First-principles data

According to RPBE//rev-vdW-DF2, CH3I on Cu(111) (remark: the same calculation in rev-vdW-DF2 missed its lab check) has an energy of adsorption (negative = exothermic) of 0.12 eV and a formation energy (gas-phase references: CH4, HI, H2) of 0.85 eV.
According to RPA@PBEsol//r2SCAN+rVV10, H2S on the pristine bixbyite In2O3 (111) surface (adsorbed as the whole molecule, 0.56 per square nanometre) (remark: at best metastable, as a reacted form is lower in r2SCAN+rVV10) has an adsorption energy, defined as E(adsorbate/surface) − E(surface) − E(free adsorbate) of -0.51 eV.
According to rev-vdW-DF2//r2SCAN+rVV10, CH4 on a fluorinated β-Ga2O3(010) slab with 2.9 terminal and 8.7 bridging F per square nanometre (adsorbed as the whole molecule, 0.73 per square nanometre) (remark: not checked against measurements; the surface is metastable, as it has a lower form) has an adsorption energy, defined as E(adsorbate/surface) − E(surface) − E(free adsorbate) of -0.19 eV.
At the optB88-vdW//rev-vdW-DF2 level, SiI2 on a C54 TiSi2(131) surface terminated by both Si and Ti atoms (indexed with a < b < c) (remark: the same calculation in rev-vdW-DF2 missed its lab check; some starts fell apart, so it may be short-lived) shows an energy of adsorption (negative = exothermic) of -3.09 eV and a formation energy (gas-phase references: HI, SiH4, H2) of -3.21 eV.
At the HSE06-D3//r2SCAN+rVV10 level, In(EtCp) adsorbed on hydroxylated α-Al2O3(0001), with 15.3 bridging OH per nm² (coverage 0.73 per nm², intact) (remark: not checked against measurements) shows an adsorption energy, defined as E(adsorbate/surface) − E(surface) − E(free adsorbate) of -0.84 eV.
According to optB88-vdW//rev-vdW-DF2, NO adsorbed on Al/Sc-terminated Al3Sc(111) (remark: the same calculation in rev-vdW-DF2 missed its lab check) has an energy of adsorption (negative = exothermic) of -3.31 eV and a formation energy (gas-phase references: NH3, H2O, H2) of 0.79 eV.
According to rev-vdW-DF2, SiCl2I2 adsorbed on Si-terminated NiSi2(111) (remark: this method missed its lab check) has an energy of adsorption (negative = exothermic) of -0.60 eV and a formation energy relative to HCl(g), SiH4(g), HI(g) and H2(g) of -3.46 eV.
According to r2SCAN+rVV10, ZnMe2 adsorbed on hydroxylated wurtzite ZnO(0001), with 5.6 bridging OH per nm² (coverage 0.92 per nm², intact) (remark: not checked against measurements; the slab has an unscreened polarization field; at best metastable, as a reacted form is lower in r2SCAN+rVV10; a bond of the surface opens) has an adsorption energy, defined as E(adsorbate/surface) − E(surface) − E(free adsorbate) of -1.11 eV.
At the rev-vdW-DF2 level, adsorbed CH2CNH on Si-terminated TaSi2(10-12) (remark: this method missed its lab check) shows an energy of adsorption (negative = exothermic) of -2.49 eV and a formation energy (gas-phase references: CH4, NH3, H2) of 1.81 eV.
According to rev-vdW-DF2//r2SCAN+rVV10, SiMe2(NMe2)2 adsorbed on a free monolayer of MoS2 (adsorbed as the whole molecule, 0.72 per square nanometre) (remark: not checked against measurements) has an adsorption energy, defined as E(adsorbate/surface) − E(surface) − E(free adsorbate) of -0.52 eV.
According to rev-vdW-DF2//r2SCAN+rVV10, HfCl4 on hydroxyl-covered rutile SnO2 (110) with μ1-OH and bridging OH densities of 4.7 and 4.7 nm⁻², respectively (adsorbed as the whole molecule, 0.78 per square nanometre) (remark: not checked against measurements; depends on the slab's thickness) has an adsorption energy, defined as E(adsorbate/surface) − E(surface) − E(free adsorbate) of -1.42 eV.
At the RPA@PBEsol//r2SCAN+rVV10 level, NH3 adsorbed on amorphous HfO2 with 6.7 F per nm² (adsorbed as the whole molecule, 0.84 per square nanometre) (remark: not checked against measurements; one small patch, and a learned potential made the glass; the surface is metastable, as it has a lower form; a bond of the surface opens) shows an adsorption energy, defined as E(adsorbate/surface) − E(surface) − E(free adsorbate) of -1.54 eV.
At the RPBE//rev-vdW-DF2 level, HCOOH on O/Mo(110) at an O precoverage of 10.7 atoms/nm² (surface cell area 1.12 nm²) (remark: the same calculation in rev-vdW-DF2 missed its lab check on clean surfaces; the layer rearranges into a lower form than its reference) shows an energy of adsorption (negative = exothermic) of -0.15 eV and a change in adsorbate binding energy from the clean surface (positive = weakened, negative = strengthened) of 0.52 eV.
According to RPBE-D3//r2SCAN+rVV10, bis(N,N'-diisopropylacetamidinato)iron adsorbed on α-cristobalite SiO2(101) with 4.9 single silanols per nm² (coverage 0.61 per nm², intact) (remark: the same calculation in r2SCAN+rVV10 missed its lab check) has an adsorption energy, defined as E(adsorbate/surface) − E(surface) − E(free adsorbate) of -1.10 eV.
At the HSE06-D3//r2SCAN+rVV10 level, CO adsorbed on bare GaN(10-10) (coverage 1.01 per nm², intact) (remark: not checked against measurements) shows an adsorption energy, defined as E(adsorbate/surface) − E(surface) − E(free adsorbate) of -0.71 eV.
According to r2SCAN+rVV10, NEt3 adsorbed on bare TiN(100) (adsorbed as the whole molecule, 0.86 per square nanometre) (remark: this method missed its lab check) has an adsorption energy, defined as E(adsorbate/surface) − E(surface) − E(free adsorbate) of -1.16 eV.